| Compound | Case | Theory | Remark | Minimum bond distance r<sub>min</sub>(W–W) [Å] | Maximum bond distance r<sub>max</sub>(W–W) [Å] | W–N bond length to the adsorbate [Å] |
|---|---|---|---|---|---|---|
| adsorbate-free W (110) facet | surface W atom (bonded to 10 W, and to N of the adsorbate; 0.1 Å above the adsorbate-free surface's top heavy atom; one of 3 alike) beside the adsorbed product of the step Hf(NMe2)4 → Hf(NMe2)3* + NMe2*, coverage 0.88 per nm² | r²SCAN+rVV10 | the product may have lower forms | 2.73 | 3.23 | 2.26 |